rhombohedral In3 O6 Sn1 [R-3]; DFT (r2SCAN); shear elastic modulus 30 GPa; elastic modulus 75 GPa